Simulation summary

| compound | space group | theory | remark | electron effective mass [m_e] |
|---|---|---|---|---|
| AsHKNa | P3m1 | DFT (LDA) | - | 0.18 |
| FeO₃Sb | Pm | DFT-r2SCAN | not the ground state; doubtful | 2.61 |
| LaSTeTl | R3m | DFT-PBEsol | doubtful | 0.87 |
| AlSeSi | R-3m | r2SCAN+rVV10 | - | 0.66 |
| HfTiN2S | I4mm | MS0 | doubtful | 0.35 |
| TiSiO4 | Pmc21 | DFT-PBEsol | - | 1.70 |
| GaLaTe₂ | Pmc2₁ | HISS | - | 0.55 |
| CdKNaO₂ | C2/m | DFT-PBEsol | - | 0.29 |
| CaCl₄CsRb | I4mm | TASK | doubtful | 0.89 |
| InGaAl3N5 | Imm2 | revTPSS | - | 0.22 |
| Ba₂CaMgSe₆Zn₂ | C2/m | rev-vdW-DF2 | - | 0.42 |
| Cd3HgZn2Se6 | Cm | HSEsol | - | 0.09 |
| AlGaIn₂Te₄ | Cm | DFT-r2SCAN | - | 0.39 |
| CoP2O6 | P-31m | DFT-r2SCAN | not the ground state; doubtful | 4.49 |
| AuCuGeS₄Zn | I-4 | DFT-HSE06 | - | 0.17 |
| HfO₆Pb₂Zr | Imm2 | PBEsol+U | - | 0.38 |